Simulation summary

formula	symmetry	case	functional	remark	result
Ca2Zn2SiGe	C2/m	-	vdW-DF3-opt1	doubtful: it includes the strain energy of another functional's geometry	formation energy -0.56 eV atom⁻¹
Ir5Al4Ge	P4/mmm, no. 123	-	HISS	doubtful	mean density of states in a window of roughly ±0.2 eV centred on EF 0.178 states/eV per atom
Ru2CuAg	Pmmm, no. 47	using the Ru2IrAg cell parameters	DFT (LDA)	-	mean density of states in a window of roughly ±0.2 eV centred on EF 1.413 states/eV per atom; average vF 2.747 10⁵ m/s
AgSn4	Ccce, no. 68	-	DFT-r2SCAN	-	V/N 25.8 Å³/atom
LiBSe2	I-42d	at 3 GPa	DFT-r2SCAN	without LO-TO splitting	maximum zone-center phonon frequency (no LO-TO splitting) 630 cm⁻¹
Mg4CuGa	I422	-	MS-B86bl	-	formation energy -0.13 eV atom⁻¹
HfVW2	F-43m, no. 216	-	rSCAN	-	V/N 16.3 Å³/atom
Al2NP	P-4m2	-2.4% uniaxial strain along [100], other dimensions held	DFT-PBEsol	-	mean NN distance 2.037 Å; shortest center-to-vertex distance in the Al coordination polyhedron 1.951 Å; longest Al bond length in the first coordination shell 1.970 Å